DFT results

Formula; System; Theory; Remark; Result
gaseous BBr2; name: boron dibromide; CCSD(T)//ωB97X-D3(BJ); not checked against measurements; "VIE 8.37 eV; vertical EA 0.93 eV; electron affinity (adiabatic) 1.71 eV; VDE (anion) 2.55 eV"
gaseous GaH(NMe2)2; name: bis(dimethylamido)hydridogallium; PBE0-D3(BJ)//ωB97X-D3(BJ); -; VIE 7.36 eV